{"formula": "diamond cubic silicon", "sg": "Fd3̄m, cubic", "case": "hydrogen-germanium pair (Hᵢ–Ge(Si)), charge 0, spin 1/2, about C3v symmetry, nucleus: Si with 4 Si at 2.34 to 2.36 Å, 5.66 Å from the atom with the most spin, mean of 3 alike", "xc": "r²SCAN on HSE06 geometries", "remark": "this charge is never the stable one; probably depends on the cell's size; the isotropic part lacks core polarization", "isotropic ²⁹Si hyperfine coupling a [MHz]": -28.9, "axial ²⁹Si hyperfine coupling b (A∥ = a + 2b) [MHz]": -1.01}
{"formula": "beta-Si3N4", "sg": "P63/m", "case": "Ti on Si's site next to interstitial H, charge 0, spin 1/2, about Cs symmetry, nucleus: Si with 4 N at 1.67 to 1.78 Å, 2.81 Å from the atom with the most spin", "xc": "HSE", "remark": "the isotropic part lacks core polarization", "isotropic ²⁹Si hyperfine coupling a [MHz]": -36.9, "axial ²⁹Si hyperfine coupling b (A∥ = a + 2b) [MHz]": -1.13}